Computed values

a-SnO<sub>2</sub>–SiO<sub>2</sub>–MgO (66 mol% SnO<sub>2</sub>, 20 mol% SiO<sub>2</sub>, 14 mol% MgO) / r2SCAN+rVV10 (remark: a learned potential made the glass; this method failed its lab check; its conductivities tend to be low) / κ at 300 K in the Allen-Feldman model: 0.722 W/mK / thermal diffusivity α at 300 K: 0.310 mm²/s
a-B<sub>2</sub>O<sub>3</sub>–Y<sub>2</sub>O<sub>3</sub> (68 mol% B<sub>2</sub>O<sub>3</sub>, 32 mol% Y<sub>2</sub>O<sub>3</sub>) / r2SCAN+rVV10 (remark: a learned potential made the glass) / average BEC of B: 2.25 e / average BEC of O: -1.81 e / average BEC of Y: 3.70 e
a-Si<sub>6</sub>Se<sub>94</sub> (at.%) / r2SCAN+rVV10 (remark: a learned potential made the glass; its conductivities tend to be high) / minimum thermal conductivity at 300 K (Cahill-Pohl model): 0.23 W/mK / Cahill-Pohl minimum thermal conductivity at high temperature: 0.23 W/mK / speed of sound (longitudinal): 2.00 km s⁻¹ / shear sound velocity: 1.08 km s⁻¹
a-Ge<sub>5</sub>Sb<sub>33</sub>Te<sub>62</sub> (at.%) / r2SCAN+rVV10 (remark: a learned potential made the glass) / c<sub>v</sub> (harmonic, 500 K): 0.201 J/(g K) / c<sub>v</sub> (harmonic, 600 K): 0.202 J/(g K)
amorphous Si73B27 oxynitride with 73% N / r2SCAN+rVV10 (remark: a learned potential made the glass) / c<sub>v</sub> (harmonic, 100 K): 0.179 J/(g K) / c<sub>v</sub> (harmonic, 150 K): 0.332 J/(g K) / c<sub>v</sub> (harmonic, 200 K): 0.477 J/(g K) / c<sub>v</sub> (harmonic, 250 K): 0.607 J/(g K) / c<sub>v</sub> (harmonic, 300 K): 0.720 J/(g K) / c<sub>v</sub> (harmonic, 400 K): 0.896 J/(g K)
a-SiO<sub>2</sub>–SrO–B<sub>2</sub>O<sub>3</sub> (64.1 mol% SiO<sub>2</sub>, 25.4 mol% SrO, 10.5 mol% B<sub>2</sub>O<sub>3</sub>) / DFT-r2SCAN (remark: a learned potential made the glass) / total dielectric constant (electronic + ionic): 5.937
a-Y<sub>2</sub>O<sub>3</sub>–ZrO<sub>2</sub>–Lu<sub>2</sub>O<sub>3</sub>–TiO<sub>2</sub> (37.2 mol% Y<sub>2</sub>O<sub>3</sub>, 42.3 mol% ZrO<sub>2</sub>, 8.8 mol% Lu<sub>2</sub>O<sub>3</sub>, 11.7 mol% TiO<sub>2</sub>) / r2SCAN+rVV10 (remark: a learned potential made the glass; this method failed its lab check; its conductivities tend to be low) / thermal conductivity at 100 K from Allen-Feldman theory: 0.458 W/mK / thermal conductivity at 150 K from Allen-Feldman theory: 0.638 W/mK / thermal conductivity at 200 K from Allen-Feldman theory: 0.763 W/mK / thermal conductivity at 250 K from Allen-Feldman theory: 0.849 W/mK / thermal conductivity at 400 K from Allen-Feldman theory: 0.978 W/mK / thermal conductivity at 500 K from Allen-Feldman theory: 1.02 W/mK
a-O<sub>63.64</sub>Zr<sub>18.18</sub>Al<sub>18.18</sub>, Co<sub>i</sub>, site-averaged / DFT-HSE06 (remark: this method missed its lab check; a learned potential made the glass; only 2 of 6 sites gave a value) / ε<sub>vert</sub>(+3→+4) − E<sub>VBM</sub>: -0.50 eV / E<sub>C</sub> − E<sub>t</sub>, vertical transition +3 → +4: 5.71 eV
a-Ge<sub>31</sub>Te<sub>36</sub>Se<sub>33</sub> (at.%) / r2SCAN+rVV10 (remark: a learned potential made the glass) / density ρ: 4.847 g/cm³ / Young's modulus of elasticity: 19.360 GPa / mean coordination number: 2.647 / mean bond length: 2.524 angstrom / formation energy per atom: -0.068 eV atom⁻¹
amorphous Sn54Mg26Ga20 oxide / r2SCAN+rVV10 (remark: a learned potential made the glass; this method failed its lab check; its conductivities tend to be low) / thermal conductivity at 600 K from Allen-Feldman theory: 1.00 W/mK
amorphous Si76Ca24 oxynitride with 52% N / r2SCAN+rVV10 (remark: a learned potential made the glass; this method failed its lab check; its conductivities tend to be low) / thermal conductivity at 600 K from Allen-Feldman theory: 1.25 W/mK
a-Si<sub>0.51</sub>Al<sub>0.49</sub>O<sub>1.05</sub>N<sub>0.47</sub> / r2SCAN+rVV10 (remark: a learned potential made the glass) / average BEC of Al: 2.77 e / average BEC of N: -2.17 e / average BEC of O: -1.88 e / average BEC of Si: 3.20 e
a-Ge<sub>24</sub>Sb<sub>36</sub>Te<sub>26</sub>S<sub>14</sub> (at.%) / r2SCAN with HSE06's shift (remark: a learned potential made the glass) / index of refraction (n) for 1550 nm light: 4.892
amorphous Si85Mg10Y5 oxynitride with 30% N / a learned potential / density ρ: 2.720 g/cm³ / total atom concentration: 77.125 atoms/nm³ / coordination number averaged over all cations: 4.172
a-O<sub>66.67</sub>Hf<sub>33.33</sub>, Cu<sub>i</sub>, site-averaged / DFT-HSE06 (remark: this method missed its lab check; a learned potential made the glass) / ε<sub>vert</sub>(+3→+2) − E<sub>VBM</sub>: 1.87 eV / E<sub>C</sub> − E<sub>t</sub>, vertical transition +3 → +2: 3.71 eV / ε<sub>vert</sub>(+2→+1) − E<sub>VBM</sub>: 3.54 eV / E<sub>C</sub> − E<sub>t</sub>, vertical transition +2 → +1: 2.07 eV / ε<sub>vert</sub>(+1→+2) − E<sub>VBM</sub>: 0.70 eV / E<sub>C</sub> − E<sub>t</sub>, vertical transition +1 → +2: 4.92 eV
a-TiO<sub>2</sub>–La<sub>2</sub>O<sub>3</sub> (81 mol% TiO<sub>2</sub>, 19 mol% La<sub>2</sub>O<sub>3</sub>) / r2SCAN+rVV10 (remark: a learned potential made the glass) / high-frequency dielectric constant: 5.03 / static dielectric constant (electronic + ionic): 29.2